Computed values

crystal & symmetry & system & method & PBEsol decomposition energy ΔE_decomp (compound minus competing-phase mixture) [meV atom⁻¹] \\
\hline
NaLi6Au5 & #71 & compare: mixture & PBEsol against the same mixture relaxed again & 23 \\
Zr5Al2C3 & R-3m & compare: mixture & PBEsol against the same mixture relaxed again & 11 \\
AuSi & #63 & compare: mixture & PBEsol against the same mixture relaxed again & -26 \\
Sc8CN3 & #166 & compare: mixture & PBEsol against the same mixture relaxed again & 2 \\
Zr4GaN2 & #63 & compare: mixture & PBEsol against the same mixture relaxed again & 24 \\
Sc2ZnN & #63 & compare: mixture & PBEsol against the same mixture relaxed again & 20 \\
Pd5Cd2Tl & I4/mmm & compare: mixture & PBEsol against the same mixture relaxed again & 7 \\
ScTi15N8 & #44 & compare: mixture & PBEsol against the same mixture relaxed again & 13 \\
Zr3V3C & #227 & compare: mixture & PBEsol against the same mixture relaxed again & 78 \\
FeCuAl & #129 & compare: mixture & PBEsol against the same mixture relaxed again & 13 \\
L21 CeCu2In & - & compare: mixture & PBEsol against the same mixture relaxed again & 7 \\
Ti7AgAl24 & #123 & compare: mixture & PBEsol against the same mixture relaxed again & 21 \\
Y4Si3 & I-43d & compare: mixture & PBEsol against the same mixture relaxed again & 47 \\
V5P3N & #193 & compare: mixture & PBEsol against the same mixture relaxed again & 47 \\
Ca3Bi2Te6 & #166 & compare: mixture & PBEsol against the same mixture relaxed again & 13 \\
CaZrGe2O7 & #5 & compare: mixture & PBEsol against the same mixture relaxed again & 29 \\
TiSn2O4 & #135 & compare: mixture & PBEsol against the same mixture relaxed again & -7 \\
Ag2CuSbTe4 & I-42m & compare: mixture & PBEsol against the same mixture relaxed again & 89 \\
Zr3AlC2 MAX phase & P63/mmc & compare: mixture & PBEsol against the same mixture relaxed again & 3 \\
distrontium iridium tetroxide & #142 & compare: mixture & PBEsol against the same mixture relaxed again & 5 \\